When C incorporated on the Zr sublattice ($\mathrm{C_{Zr}}$) in HfZrO$_4$ (hafnium zirconium oxide) in P2$_1$, #4 (ordered alloy) is calculated with DFT-r2SCAN, the C–O nearest-neighbour bond length for charge -4 is 1.38 Å and the carbon displacement from the lattice site in the -4 charge state is 1.59 Å.